{"formula": "[SbOCl2(OH)3]²⁻ dianion in the aqueous phase", "case": "S = 0 state in an octahedral environment", "xc": "B3LYP-D4/C-PCM with no outer waters", "highest harmonic wavenumber [cm-1]": 3780}
{"formula": "layered hexagonal GaN doped with 16.7 cat% La, held flat", "case": "in-plane cell vectors of the wurtzite phase's (0001) plane scaled by +1% biaxial strain, one special quasi-random Ga40La8N48 cell", "xc": "r²SCAN+rVV10", "remark": "not checked against measurements", "lattice constant a [Å]": 3.346, "lattice constant c [Å]": 5.330}
{"formula": "amorphous HfO2 with 6.7 OH/nm²", "case": "reaction O-H* + HfCl4 → O-HfCl3* + HCl at a full inhibitor layer of bis(dimethylamino)dimethylsilane (bound by SiMe2(NMe2)2 + H* → SiC4H12N* + C2H7N; 1.7 per nm²), less one molecule per cell,, cell footprint 1.19 nm², gas pressure set to 10 Pa", "xc": "transition-state theory on r²SCAN+rVV10", "remark": "not checked against measurements; from a constrained structure, not a true saddle; one patch of a glass that a learned potential made; the true top may be higher; with estimated vibrations", "Arrhenius activation energy of the reaction from the adsorbed state (250 °C) [eV]": 0.86, "log10 of the prefactor of the reaction from the adsorbed state in s⁻¹ (250 °C)": 13.1, "log10 of the rate constant of the reaction from the adsorbed state in s⁻¹ (250 °C)": 4.8, "log10 of the reaction probability per collision (250 °C)": 0.0}
{"formula": "dissociation of adsorbed RuO2 into adsorbed RuO and O on Ru(10-11)", "xc": "rev-vdW-DF2", "remark": "this method puts whole depositions too far uphill", "reaction energy (each species adsorbed separately) [eV]": -0.11}
{"formula": "Si–O bond cleavage in the borosilicate glass cluster model SiF3–OB(OH)3⁻ by aqueous OH⁻", "case": "with 3 extra explicit water molecules and 1 M etchant, via an associative route", "xc": "ωB97M-V/C-PCM//B3LYP-D4", "remark": "this method missed its lab check; the change with temperature is unreliable; continuum solvation is poor at so high a charge", "log10 of the Eyring rate per bond in s⁻¹ (80 °C, 1 mol/L of etchant)": 3.6}
{"formula": "Al2Nb3N", "sg": "P4132", "case": "structure optimized with r2SCAN", "xc": "LAK", "product ρλ of resistivity and mean free path (constant mean free path) [×10⁻¹⁶ Ω m²]": 40.4}
{"formula": "interstitial H near the interface of amorphous HfO2 on amorphous InGaZnO4", "case": "3.7 Å into the amorphous HfO2 from interface 2, bonded to 1 O at charge +1, bonded to 2 Hf at charge -1", "xc": "r²SCAN", "remark": "one site in one model; shallow levels aren't counted", "stable charge across the gap of amorphous InGaZnO4 [e]": 1}
{"formula": "gas-phase dissociative electron attachment e⁻ + GeMe3(OCH2CF3) → GeMe2(OCH2CF3) + CH3⁻", "xc": "r²SCAN-D4//ωB97X-D3(BJ)", "remark": "not checked against measurements", "thermochemical threshold energy at 0 K [eV]": 3.27}
{"formula": "the reaction Al(C2H5)* → Al* + C2H5* on Al/Co-terminated CoAl(110)", "xc": "rev-vdW-DF2", "remark": "this method puts whole depositions too far uphill", "reaction energy (each species adsorbed separately) [eV]": 0.57}
{"formula": "rutile-type TiO2 with 2 Y on the Ti sublattice and 2 F on the O sublattice per 8-formula-unit cell", "case": "space group P1, lowest-energy configuration sampled, fully relaxed at zero pressure, a ≤ b in the parent rutile frame", "xc": "LDA", "remark": "the same calculation in PBEsol on the r2SCAN+rVV10 structure missed its lab check; the rutile cell is partly reconstructed", "optical permittivity along a": 4.97, "optical permittivity along b": 5.18, "optical permittivity along c": 5.94}
{"formula": "Hacac adsorbed on Ni/Si-terminated NiSi(111)", "case": "Hacac: acetylacetone (enol)", "xc": "rev-vdW-DF2", "remark": "this method missed its lab check", "adsorption energy (negative if bound) [eV]": -1.72, "formation energy (against CH4(g), H2O(g) and H2(g)) [eV]": 3.58}
{"formula": "rutile TiO2 with 2 Y for Ti and 1 O vacancy in 8 formula units", "case": "lowest arrangement found, (101) film clamped to the lattice of SnO2, space group P1, the ideal rutile cell's axes", "xc": "PBEsol", "remark": "the same calculation in r2SCAN+rVV10 missed its lab check; r2SCAN+rVV10 missed a lab check of how strain shifts anatase's soft mode; undoped rutile TiO2 comes out much too soft", "soft-mode frequency along a [cm-1]": 214, "soft-mode frequency along b [cm-1]": 214, "soft-mode frequency along c [cm-1]": 121, "soft-mode share of the ionic permittivity along a": 0.15, "soft-mode share of the ionic permittivity along b": 0.15, "soft-mode share of the ionic permittivity along c": 0.27}
{"formula": "amorphous Al2O3 with 7.2 OH per nm²", "case": "Ti atom (bonded to 4 Cl, and to 2 O of the surface) of intact adsorbed TiCl4, coverage 0.90 per nm²", "xc": "HSE06 ΔSCF on r²SCAN+rVV10 geometries", "remark": "its lab check passed, but had no case like this; one small patch, and a learned potential made the glass; the surface is metastable, as it has a lower form; its calibration, in a metal, may not carry over; less sure, as electrons probably drifted into a level that the hole pulls down; less sure for a transition metal in a compound", "core-level Ti 2p3/2 binding energy (from the vacuum level of the adsorbate-free surface, calibrated to one measured line) [eV]": 463.41}
{"formula": "MoF6 adsorbed on the F-precovered (9.7 nm⁻²), Si-terminated (112) surface of tetragonal MoSi2", "case": "slab area 1.24 × 10⁻¹⁴ cm² per cell", "xc": "RPBE//rev-vdW-DF2", "remark": "the same calculation in rev-vdW-DF2 missed its lab check on clean surfaces; the surface itself rearranges; the layer rearranges into a higher form than its reference, and a lower one may exist; an adsorbed state may be short-lived; may include a further rebuilding of the surface", "adsorption energy (negative if bound) [eV]": 0.15}
{"formula": "amorphous In-Ga-Zn-O (In:Ga:Zn = 4:2:3)", "case": "In atom (bonded to 5 O; 3.77 Å from the defect) at an O vacancy (charge 0; the missing O was bonded to 3 In and 1 Zn; nearest metals In at 1.7 Å, In at 2.1 Å, Zn at 2.4 Å, In at 2.7 Å and Zn at 3.1 Å)", "xc": "HSE06 on r²SCAN geometries", "remark": "such values missed their lab check, which had only other elements; a learned potential made the glass; it may ionize in a larger cell; the sign means little, as η is near 1", "quadrupole coupling C_Q of ¹¹⁵In [MHz]": 174}
{"formula": "hydroxylated monoclinic ZrO2(-111), with 4.5 bridging OH per nm²", "case": "surface Zr atom (bonded to 6 O, and to O of the adsorbate; 1.2 Å below the adsorbate-free surface's top heavy atom) beside reacted EtCOOH (split into C3H5O2 (on Zr) and H (on O)), coverage 0.75 per nm²", "xc": "HSE06 ΔSCF on r²SCAN+rVV10 geometries", "remark": "its lab check passed, but had no case like this; its calibration, in a metal, may not carry over; other products may be lower; less sure for a transition metal in a compound", "core-level Zr 3d5/2 binding energy (from the vacuum level of the adsorbate-free surface, calibrated to one measured line) [eV]": 186.48}
{"formula": "Si–N bond cleavage in Si(NH2)3-NH2 (silicon nitride cluster model) via acid hydrolysis with aqueous H3O⁺", "case": "with 3 extra explicit water molecules and 1 M etchant, via an associative route", "xc": "PBE0-D3(BJ)/SMD//B3LYP-D4", "remark": "this method missed its lab check; ωB97M-V's Si-N barriers are far below those from measured etch rates", "Gibbs energy barrier at 25 °C (largest rise from the reactants or any minimum reached first) [kJ/mol]": 39.9, "log10 of the Eyring rate per bond in s⁻¹ (25 °C, 1 mol/L of etchant)": 5.8}
{"formula": "OsLa3", "sg": "Pnma", "case": "relaxed using the r2SCAN functional, c the shortest axis and b the longest", "xc": "r²SCAN", "mean Fermi velocity [×10⁵ m/s]": 1.94}
{"formula": "InGaZnO4 (amorphous, low density, 5.53 g/cm³)", "case": "O atom (bonded to 1 In, 1 Ga and 1 Zn; 3.84 Å from the defect) at an O vacancy holding two H (charge +2; as one H on metal and a hydroxyl; the missing O was bonded to 1 In, 1 Ga and 1 Zn; nearest metals Zn at 1.9 Å, In at 2.1 Å, Ga at 2.7 Å, Zn at 3.4 Å and Zn at 3.4 Å)", "xc": "LAK on r²SCAN geometries", "remark": "such values missed their lab check; a learned potential made the glass; the sign means little, as η is near 1", "quadrupole coupling C_Q of ¹⁷O [MHz]": 4.28}
{"formula": "dissociative attachment process e + RuClBr → Cl⁻ + RuBr in the gas phase", "xc": "CCSD(T)//ωB97X-D3(BJ)", "remark": "not checked against measurements", "thermochemical threshold energy at 0 K [eV]": 0.43}
{"formula": "AlCl4 adsorbed on Al/Sc-terminated Al3Sc(111)", "xc": "optB88-vdW//rev-vdW-DF2", "remark": "the same calculation in rev-vdW-DF2 missed its lab check; some starts fell apart, so it may be short-lived", "formation energy (against Al(s), HCl(g) and H2(g)) [eV]": -6.38}
{"formula": "gas-phase reaction TiMe(NMe2)3 → Ti(NMe2)3 + Me", "xc": "PBE0-D3(BJ)", "bond dissociation enthalpy at 298 K [kJ/mol]": 262.9, "reaction entropy at 298 K and 1 bar [J/(mol K)]": 157}
{"formula": "gaseous SiMe2(SMe)", "case": "name: (methanethiolato)dimethylsilicon", "xc": "PBE0-D3(BJ)//ωB97X-D3(BJ)", "remark": "not checked against measurements", "vertical ionization energy [eV]": 7.12, "adiabatic ionization energy [eV]": 6.07, "vertical electron affinity [eV]": 0.50, "adiabatic electron affinity [eV]": 1.16, "anion vertical detachment energy [eV]": 1.86}
{"formula": "amorphous SiO2 with 4.1 OH per nm²", "case": "reaction O-H* + Ru(dmbd)(CO)3 → O-Ru(CO)3(dmbd·H)* (Ru(dmbd)(CO)3 = tricarbonyl(2,3-dimethylbutadiene)ruthenium) at a full inhibitor layer of (dimethylamino)trimethylsilane (bound by SiMe3(NMe2) + H* → SiC3H9* + C2H7N; 2.8 per nm²), less one molecule per cell,, 1.45 nm² cell", "xc": "r²SCAN+rVV10", "remark": "not checked against measurements; one patch of a glass that a learned potential made; the slab has a lower form", "transition-state energy (relative to the separated reactants) [eV]": 1.52, "activation barrier (from the adsorbed state) [eV]": 2.17, "reaction energy (from the separated reactants to the adsorbed products) [eV]": 0.30}